{"formula": "MgTiRhTl", "sg": "F-43m", "xc": "WC", "enthalpy of formation [eV/atom]": -0.23}
{"formula": "Mo3 Si2", "sg": "P4/mbm, tetragonal", "case": "lattice parameters set to Nb3Si2 values", "xc": "r2SCAN", "remark": "doubtful: the average over energy may be far from the value at the Fermi level itself, and can even change the other way", "average DOS within approximately ±0.2 eV of the Fermi level [states/eV per atom]": 0.661}
{"formula": "Cu1 K1 Mg1 S2", "sg": "P2/c, monoclinic", "case": "shear strain of +1.5% between the [001] and [010] directions", "xc": "LDA", "calculated band-gap energy [eV]": 2.39}
{"formula": "As1 Au2", "sg": "Fm-3m, cubic", "xc": "HSE06", "enthalpy of formation [eV/atom]": 0.20}
{"formula": "Br3 Cu1", "sg": "C2/m, monoclinic", "xc": "rVV10", "V/N [Å^3/atom]": 25.3}
{"formula": "Au1 Pd5 Ta4", "sg": "Cmmm, orthorhombic", "xc": "PET-OMat-S (machine-learned potential)", "G_Hill [GPa]": 64.02, "Hill Young's modulus E_H [GPa]": 171.8, "polycrystalline Poisson's ratio ν (Hill average)": 0.341, "longitudinal wave velocity of the polycrystalline aggregate [km/s]": 4.250, "speed of sound (shear waves, polycrystal) [km/s]": 2.086, "Debye temperature (elastic) [K]": 274.5}
{"formula": "GeSc2Te4", "sg": "R-3m", "case": "+1.5% biaxial strain in the (0001) plane, other dimensions held", "xc": "LDA", "remark": "without LO-TO splitting", "highest Γ-point phonon frequency [cm-1]": 244}
{"formula": "C1 Si1 Sn1", "sg": "Imm2, orthorhombic", "xc": "r2SCAN", "frequency of the lowest Γ-point optical mode (negative values denote imaginary frequencies) [cm-1]": 91.37}
{"formula": "Ge1 Se1 Sn1 Te1", "sg": "R-3m, rhombohedral", "xc": "PBEsol", "average DOS within approximately ±0.2 eV of the Fermi level [states/eV per atom]": 0.019, "G_Hill [GPa]": 37.43, "Hill Young's modulus E_H [GPa]": 91.73, "elastic modulus C11 [GPa]": 102.9, "elastic modulus C12 [GPa]": 23.25, "elastic modulus C13 [GPa]": 40.96}
{"formula": "YCuSSe", "sg": "Cmm2", "xc": "MACE-MPA-0 (machine-learned potential)", "remark": "without LO-TO splitting", "highest Γ-point phonon frequency [cm-1]": 320}
{"formula": "Cu1 Hf1 Ti1 Zn1", "sg": "P4mm, tetragonal", "xc": "r2SCAN", "basal-plane ρλ [10⁻¹⁶ Ω m²]": 14.94, "ρλ along the c-axis [10⁻¹⁶ Ω m²]": 41.89}
{"formula": "Mo1 Pd6 Zn1", "sg": "P4/mmm, tetragonal", "xc": "MACE-MPA-0 (machine-learned potential)", "frequency of the lowest Γ-point optical mode (negative values denote imaginary frequencies) [cm-1]": 100.9}
{"formula": "Al2 As1 Ga2 P1 Sb2", "sg": "Amm2, orthorhombic", "xc": "HSE03", "average electron effective mass [m₀]": 0.15}
{"formula": "RbSeO4", "sg": "P-1", "xc": "MACE-MPA-0 (machine-learned potential)", "enthalpy of formation [eV/atom]": -1.12}
{"formula": "Ca2 O6 Ru1 Zn1", "sg": "I4/m, tetragonal", "case": "lattice parameters set to Sr2RuZnO6 values", "xc": "optB86b-vdW", "magnetic moment per atom [μB per atom]": 0.20}
{"formula": "O2 Te1 Y2", "sg": "P-3m1, trigonal", "xc": "r2SCAN", "remark": "without LO-TO splitting", "highest Γ-point phonon frequency [cm-1]": 456}